Simulation summary

r²SCAN-D4/SMD//B3LYP-D4 run on the aqueous oxidation of the Ge-Ge bond of GeH(GeH3)(OH)-GeH3 (a cluster model of germanium) by H2O2 with HCl, 3 further explicit waters, etchant at 1 mol/L, its parts already together, multistep oxidation (remark: this method missed its lab check; in ωB97M-V/SMD it lies below a neighboring minimum, so is no barrier from that side) finished: Gibbs energy of the second transition state relative to the separated reactants (H transfer, 25 °C) = 25.1 kJ/mol
LC-ωPBE-D3(BJ)/SMD//B3LYP-D4 run on Si(OH)3-C2H5 cluster (modelling a low-k film, as deposited or after a plasma) undergoing H3O⁺-assisted hydrolysis of its Si-C bond in water, 3 further explicit waters, etchant at 1 mol/L, dissociative path (remark: this method missed its lab check; no saddle was found, so a constrained structure stands in for it; probably too high, as the hydronium must stay beside the bond) finished: Gibbs energy of the second transition state relative to the separated reactants (Si-O forms, 25 °C) = 153.8 kJ/mol